Simulation summary

When a Zn atom (bonded to 4 O; 3.27 Å from the defect) at an O vacancy holding two H (charge 0; as two H on metals; the missing O was bonded to 2 In and 2 Zn; nearest metals Zn at 2.1 Å, Zn at 2.1 Å, In at 2.2 Å, In at 2.8 Å and Zn at 3.2 Å) in amorphous In-Zn-O with In:Zn = 1:5 is calculated with r²SCAN (remark: not checked against measurements; a learned potential made the glass; with the core hole its sign may differ), the initial-state zinc 1s core-electron binding energy minus its mean value in the film without defects is -0.28 eV and the defect-induced initial-state shift in the Zn 1s binding energy of the same atom is -0.05 eV.

When Ag on Zn's site next to a vacancy of O in wurtzite ZnO (P63mc) (charge +2, spin 1/2, about Cs symmetry) is calculated with PBEsol on HSE06 geometries, the total spin-up minus spin-down population of the Ag atoms is 0.31 electrons, the total spin-up minus spin-down population of the O atoms is 0.60 electrons and the total spin-up minus spin-down population of the Zn atoms is 0.09 electrons.

When an extra Ba atom in porous organosilicate glass (SiCOH) with two methyl groups to three Si (charge +1, mean over cells' lowest sites) is calculated with r²SCAN (remark: this method missed its lab check; the glass is a bond-switching model), the first-neighbour distance of the Ba atom is 2.80 angstrom.

When the V_Ta–Ar complex in TaC (Fm-3m, cubic) (Ar neighbors: 6 C + 12 Ta, incl. vacancy formation energy, μ(Ar) from Ar(g), μ(Ta) from elemental Ta) is calculated with PBEsol on rescaled r2SCAN geometries (remark: not checked against measurements), the heat of solution without zero-point correction is 11.70 eV and the energy of solution corrected for zero-point vibrations using r2SCAN frequencies is 11.76 eV.

We ran ωB97M-V/SMD//B3LYP-D4 on aqueous H2O2/F⁻ oxidation of the Ge-Si bond in a Ge(SiH3)2(OH)-SiH3 cluster representing SiGe (1 mol dm⁻³ preassociated etchant, 3 further water molecules treated explicitly, oxidation in more than one elementary step) (remark: this method missed its lab check) and found that its free energy of the pre-reaction complex with respect to the isolated reactants at 25 °C is 7.6 kJ mol⁻¹, its Gibbs free energy of the first transition state (Si-F bond formation) relative to the separated reactants at 25 °C is 43.0 kJ mol⁻¹, its free energy ΔG of the first reaction intermediate (scissile bond intact) relative to the separate reactants at 25 °C is 12.1 kJ mol⁻¹, its G(INT2) − G(separated reactants) at 25 °C (bond cleaved, no new bond in its place) is 15.4 kJ mol⁻¹, its relative Gibbs energy of intermediate 3 (separated reactants = 0), bond broken and nothing in its place, 25 °C is 2.0 kJ mol⁻¹ and its Gibbs free energy of the fourth transition state (Si-F bond cleavage) relative to the separated reactants at 25 °C is 51.0 kJ mol⁻¹.

When cubic In2O3 (space group Ia-3) in which Ti replaces 1.56% of the In atoms (4.8×10²⁰ cm⁻³) (dopants: neutral and periodic, site neighbors: 6 O, lattice: undoped r2SCAN, site symmetry: 2, SOC: off) is calculated with TASK on r2SCAN geometries (remark: not checked against measurements; another form is close in energy, and other methods may prefer it), the impurity scattering potential for electrons (rms matrix element times cell volume) at q = 0.54 Å⁻¹ and 0.99 eV from the conduction band edge is 88 eV Å³.

When the surface reaction BF(ads) → B(ads) + F(ads) on Rh(100) is calculated with rev-vdW-DF2 (remark: not checked against measurements), the ΔEr (each adsorbed species calculated separately) is 0.97 eV.

We ran PBEsol ΔSCF on r2SCAN+rVV10 geometries on an F atom (bonded to Si of the surface) of reacted NF3 (split into FN (on Ge and Si), F (on Si) and F (on Ge)) on Cl:Si0.5Ge0.5(100)-(2×1) with both atoms of every dimer singly Cl-terminated (at a coverage of 0.82/nm²) (remark: not checked against measurements; one random arrangement of the alloy; other products may be lower) and found that its F 1s binding energy minus that of F bonded to N in gaseous NF3 is -3.39 eV.

We ran r2SCAN on HSE06 geometries on Se_O in beta-Ga2O3 (charge +3, spin 1/2, on the O site with 3 Ga at a mean 1.91 Å, about C1 symmetry, nucleus: Ga with 4 O at 1.81 to 1.89 Å, 3.1 Å from the atom with the most spin) (remark: this charge is never the stable one) and found that its net spin within the atom's Voronoi cell is -0.002 electrons.

When La-substituted Pbca ZrO2 (antipolar orthorhombic), La/(all cations) = 6.25%, compensating O vacancy site fraction = 1.56% (epitaxially strained to the (111) plane of the polar phase at +3% biaxial strain, in its own lowest-energy orientation, single Zr30La2O63 SQS) is calculated with r2SCAN+rVV10, the La effective coordination number is 7.3, the mean bond length at La sites is 2.452 angstrom, the Zr effective coordination number is 6.5, the mean bond length at Zr sites is 2.158 angstrom, the O effective coordination number is 3.3 and the mean bond length at O sites is 2.165 angstrom.

When an ordered monolayer of the carboxylic acid C13H26O2 (R-COOH → RCOO* + ½ H2, R = dodecyl) on bare θ-TaN(0001), ending in Ta is calculated with optB88-vdW on rev-vdW-DF2 geometries (remark: not checked against measurements; the uncoated surface has a lower, rebuilt form; a small difference, which magnifies errors; at one density or more, a carboxylate has bent over, and binds through its carbon too), the reaction energy per additional molecule as coverage goes from 3.84 to 4.48 nm⁻² (negative if favourable) is -4.0 eV and the reaction energy per additional molecule as coverage goes from 4.48 to 5.38 nm⁻² (negative if favourable) is -2.7 eV.

When the vapor-phase conversion of SnCl4 to Sn(N(CH3)2)Cl3 by protonolysis with HN(CH3)2 (byproduct HCl) is calculated with ωB97X-D3(BJ), the newly formed Sn–N bond distance in product 1 is 1.98 angstrom, the MBO of the newly formed Sn–N bond in product 1 is 0.97, the Hirshfeld charge of Sn in the first product is 0.58 e, the newly formed H–Cl bond distance in product 2 is 1.28 angstrom and the Mayer bond order between the newly bonded H and Cl atoms in the second product is 0.99.

When V-doped Si (Fd-3m, 7.7×10²⁰ cm⁻³, 1.56 at.% substitutional V) (periodically doped with neutral impurities, r2SCAN cell parameters from before doping, excluding SOC) is calculated with r²SCAN (remark: not checked against measurements; its carriers are neither clearly free nor bound; the valence band edge is ill-defined), the mean energy of the minority-spin V d level in the valence band (above the valence band edge) is -0.27 eV, the bottom of the minority-spin V d level in the valence band (above the valence band edge) is -0.65 eV, the top of the minority-spin V d level in the valence band (above the valence band edge) is -0.130 eV, the filling of the minority-spin V d level in the valence band is 85 % and the share on V of the minority-spin V d level in the valence band is 28 %.

When a Ga atom (bonded to 5 O; 2.51 Å from the defect) at an O vacancy holding two H (charge +2; as one H on metal and a hydroxyl; the missing O was bonded to 2 In and 2 Ga; nearest metals Ga at 1.9 Å, Ga at 2.4 Å, In at 2.5 Å, In at 3.0 Å and In at 3.4 Å) in amorphous In-Ga-Zn oxide (In:Ga:Zn = 2:3:1) is calculated with r²SCAN (remark: such values missed their lab check; a learned potential made the glass), the NQCC C_Q for Ga-71 is 20.2 MHz and the η (EFG) is 0.69.

When an O atom (bonded to 3 In and 1 Ga; 3.22 Å from the defect) at an O vacancy (charge +2; the missing O was bonded to 1 In, 1 Ga and 1 Zn; nearest metals In at 2.1 Å, Zn at 2.3 Å, Ga at 2.6 Å, Ga at 3.7 Å and Ga at 3.9 Å) in amorphous indium gallium zinc oxide with an atomic ratio of In:Ga:Zn = 1:2:1 is calculated with HSE06 on r2SCAN geometries (remark: such values missed their lab check; a learned potential made the glass), the oxygen-17 quadrupolar coupling C_Q is -3.48 MHz.

We ran CCSD(T)//ωB97X-D3(BJ) on the gas-phase dissociative electron attachment e⁻ + Mo(EtCp)H2 → Mo(EtCp)H + H⁻ (remark: not checked against measurements; a ground state's spin is unsure) and found that its minimum energy thermochemically required for the reaction at 0 K is 2.04 eV.

We ran PBEsol on polar orthorhombic (Pca21) HfO2 with Sr on 3.12% of the cation sites, compensating vacancies on 1.56% of the O sites and uncompensated vacancies on 3.12% of the O sites (stress-free, one quasi-random Hf31SrO61 cell, uniform polarization reversal through the tetragonal structure) (remark: the same calculation in r2SCAN+rVV10 missed its lab check; real films switch at far lower fields) and found that its intrinsic coercive field from max. dE/dP along the path, forward switching is 14.9 MV/cm and its intrinsic switching field from the maximum slope of the energy path, backward is 8.9 MV/cm.

We ran PBEsol ΔSCF on r2SCAN+rVV10 geometries on an N atom (bonded to C and W, and to Ti of the surface) of intact adsorbed W(NtBu)2(NMe2)2 on bare C54-TiSi2(001) (coverage 0.64 per nm²) (remark: its lab check passed, but had no case like this; the thin slab distorts; the surface is metastable, as it has a lower form; partly dissociated, with a bond stretched by over 18%; a bond of the surface opens) and found that its N 1s BE (vs. EF, one-point calibration to experiment) is 396.65 eV.

We ran ωB97M-V/C-PCM//B3LYP-D4 on the breaking of the Ta-O bond in a cluster model of Ta2O5, TaO(OH)2-OTaO(OH)2, on reaction with H3PO4 in the aqueous phase (6 additional explicit H₂O, etchant at 1 mol L⁻¹, path starting with binding of the new group at the metal center) (remark: this method missed its lab check; the change with temperature is unreliable; the metal has fewer neighbors than in many solids, so may react far more easily than its film; the metal may hold too few waters; ωB97M-V's barriers on metals are below measured ones; forms with a further bridge, which can be much lower, were left out) and found that its log10 of the pseudo-first-order Eyring rate constant per bond in s⁻¹ at 80 °C and 1 mol/L etchant is 1.0 and its log10 of the pseudo-first-order Eyring rate constant per bond in s⁻¹ at 160 °C and 1 mol/L etchant is 3.2.

When one impact of a neutral 15 eV Ar atom on clean Si(100)-p(2×2) asymmetric-dimer surface after addition of 13.5 F/nm² (normal incidence, aimed at a point 0.1 Å from the middle of the widest gap between the top atoms, trajectory passing 1.44 Å from F 0.5 Å below the top and 0.89 Å from Si 3.5 Å below the top, slab at 0 K, depth measured down from the host's highest atom, negative above it) is calculated with r2SCAN molecular dynamics (remark: one trajectory, not a mean), the projectile's kinetic energy 1.3 fs into the simulation is 15.03 eV, the projectile's kinetic energy 8.9 fs into the simulation is 15.01 eV, the projectile's kinetic energy 16.6 fs into the simulation is 14.79 eV, the projectile's kinetic energy 24.3 fs into the simulation is 13.77 eV, the projectile's kinetic energy 32.6 fs into the simulation is 11.32 eV and the projectile's kinetic energy 41.7 fs into the simulation is 10.11 eV.

We ran ωB97M-V//r2SCAN+rVV10 on the ligand transfer O* + COCl2 → O-COCl* + Cl*, which hands Cl to a top Al atom (originally bonded to 3 O) on uncovered amorphous Al2O3 surface (surface unit cell of 1.11 nm²) (remark: not checked against measurements; one patch of a glass that a learned potential made; the ligand ends on another atom) and found that its reaction energy ΔEr from the isolated reactants to the product is -2.27 eV.

We ran r²SCAN on the P_N–v_N complex in GaN (charge state 0, Cs symmetry) and found that its ⟨d(P–Ga)⟩ over 4 Ga neighbors of the defect P is 2.230 angstrom and its total spin moment m_spin is 1 Bohr magnetons.

When the aqueous Si(OH)3-F + H2O reaction (Si-F cleavage) (no further explicit waters, etchant at 1 mol/L, associative path) is calculated with B3LYP-D4/C-PCM (remark: this method missed its lab check), the Gibbs free energy increase at 25 °C between the two points that define the ωB97M-V barrier is 131.3 kJ mol⁻¹.

We ran HSE06 on the Mg_Ga–v_P complex in GaP (charge -1, spin 1/2, about Cs symmetry, nucleus: Mg with 3 P at 2.52 to 2.55 Å, part of the defect, 3.28 Å from the atom with the most spin) (remark: the isotropic part lacks core polarization) and found that its isotropic hyperfine constant a(²⁵Mg) is 1.92 MHz and its anisotropic ²⁵Mg hyperfine coupling constant b (A∥ = a + 2b) is -0.51 MHz.

When the Nb_Hf–H_i complex in monoclinic HfO2 (P21/c, monoclinic) (charge -1, spin 1/2, about C1 symmetry, nucleus: Nb with 1 H at 1.76 Å and 7 O at 2.08 to 2.32 Å, part of the defect and with the most spin) is calculated with PBEsol on HSE06 geometries (remark: not checked against measurements), the ⁹³Nb quadrupolar coupling constant (CQ) is -38.7 MHz.

We ran r²SCAN on an O atom (bonded to 3 In and 1 Zn at 2.03 to 2.24 Å) in amorphous indium gallium zinc oxide with an atomic ratio of In:Ga:Zn = 3:1:1 (defect-free, melt-quenched sample 7) (remark: such values missed their lab check; a learned potential made the glass) and found that its oxygen-17 quadrupolar coupling C_Q is 2.22 MHz and its η (EFG) is 0.81.

When CHC* → CH* + C* on Al/Cu-terminated θ-CuAl2(101) is calculated with harmonic transition-state theory on optB88-vdW//rev-vdW-DF2 (remark: the same calculation in rev-vdW-DF2 missed its lab check on barriers; the surface itself rearranges; the saddle has no imaginary mode on a rigid slab), the log10 kb (s⁻¹ per site, unit coverages) at 300 °C is 6.1.

We ran r²SCAN on interstitial H near the interface of HfO2 on GaN(0001) (2.5 Å into the GaN from interface 1, the Ga face, (0001), of GaN against HfO2, bonded to 1 N at charge +1, bonded to 3 Ga at charge -1) (remark: one site in one model; one charge is only metastable; the same calculation in HSE06 missed its lab check) and found that its Fermi level position above the GaN VBM where the stable charge state changes between +1 and 0 is 3.11 eV.

When one Nb atom on free-standing graphene with a divacancy whose 4 rim atoms are replaced by N and O in turn (at the transition state for passing through) is calculated with r2SCAN+rVV10, the normal distance to the central plane of the 2D layer is 0.46 angstrom, the Bader partial charge of niobium is 1.83 e, the minimum Nb–O separation is 1.84 angstrom, the minimum Nb–N separation is 2.07 angstrom, the minimum Nb–C separation is 2.25 angstrom and the sheet deformation energy is 5.47 eV.

When the gas-phase reaction GaMe2(NiPr2) → GaMe2(NHiPr) + propene is calculated with ωB97M-V//PBE0-D3(BJ) (remark: not checked against measurements), the Gibbs free energy change of the reaction at 298 K and 1 bar is 2 kJ mol⁻¹.

When an Al atom (bonded to 4 N at 1.89 to 1.91 Å; 3.3 Å from the defect's centre; 3.3 Å into the Al0.25Ga0.75N from the interface at the metal face (0001) of Al0.25Ga0.75N) at interstitial H (charge +1; 1.4 Å into the Al0.25Ga0.75N from the interface at the metal face (0001) of Al0.25Ga0.75N) in a stack of Si3N4 on the polar faces of Al0.25Ga0.75N is calculated with r2SCAN ΔSCF on HSE06 geometries (remark: atoms' shifts narrowly missed their lab check; one small model of the interface; the frozen core made Al's shifts 12% off in test molecules), the ΔEB(Al 2p) relative to the same atom in the defect-free system is 0.43 eV.

We ran PBEsol on Sn ad-cluster of 4 atoms on Pt(111) (most stable cluster geometry obtained, surface reaction not included) (remark: the same calculation in r2SCAN+rVV10 missed its lab check) and found that its energy gain per atom on clustering of isolated adatoms (positive if clustering is favorable) is -0.23 eV, its energy cost of splitting off one atom as an isolated adatom is -0.40 eV and its ΔE of fission into supported clusters of size 2 and 2 is -0.49 eV.